crystal & symmetry & method & volume per atom [Å³ per atom] \\
\hline
HfSnO$_{4}$ & P$\bar{4}$2$_{1}$m, tetragonal & DFT (PBEsol) & 12.4 \\